Simulation summary

Calculations on Ti self-diffusion along the (11-21)[1-100] symmetric tilt grain boundary in hcp Ti with r²SCAN (remark: this method missed its lab check) yield a migration barrier of the Ti vacancy (along [1-100]) of 0.16 eV, a migration barrier of the Ti vacancy (along [11-2-6]) of 0.16 eV and a migration barrier of the Ti self-interstitial (along [1-100]) of 0.47 eV.